DFT results

Calculations on zinc tin diphosphide [No. 115] (biaxially strained by -2% in the (001) plane) with DFT (LDA) yield a computed band gap of 0.4 eV. Experimentally, unstrained ZnSnP2 (chalcopyrite, I-42d) has a band gap of 1.66 eV (at Γ).
With r²SCAN+D3(BJ), we obtain for Li2NaInCl6 [No. 146] a computed band gap of 4.4 eV.
With MS2, we obtain for LiCuAl2SeTe3 [No. 1] a computed band gap of 1.9 eV.
With DFT-PBEsol, we obtain for InAl4PAs4 [R3m] (+1.5% uniaxial strain along [0001]) a computed band gap of 0.7 eV.